Computed values

Compound	Case	Functional	Remark	Result
N2H4 on Ru(0001) in the presence of preadsorbed EtCp (1.3 ligands/nm²)	slab cell with a surface area of 1.59 nm²	rev-vdW-DF2	-	q_Bader(ads) 0.13 e; ΔΦ (after minus before adsorption) -0.58 eV; ω_max of the adsorbate (harmonic) 3348 cm-1
TiBr4 on unpassivated, bare Mo(110)	undissociated, 0.89 molecules/nm²	r2SCAN+rVV10	partly dissociated, with a bond stretched by over 18%; at best metastable, as a reacted form is lower in r2SCAN+rVV10	total Bader charge summed over the adsorbate atoms, net of nuclear charge -1.22 e; change in surface work function due to the adsorbate -0.61 eV